Computed values

compound & symmetry & method & total magnetic moment per atom [μB/atom] \\
\hline
GdMnNi2Sb2 & I-42d & r2SCAN meta-GGA & 0.49 \\